DFT results

PBE0 predicts that ordered CdSe0.75Te0.25 (Pmm2) has a computed VBM–CBM gap of 1.78 eV.
PBE predicts that ordered AlAs0.5Sb0.5 (P-4m2) has a bulk modulus B of 57 GPa.
HSE06+D3(BJ) gives a free-standing 2D crystal of Al2NCl a computed VBM–CBM gap of 3.42 eV.
PET-MAD-S 1.6 (machine-learned potential) gives ZrTaNb4N6 (P3m1) a lowest q = 0 optical phonon frequency ν_opt (minus sign if imaginary) of 76.56 cm-1.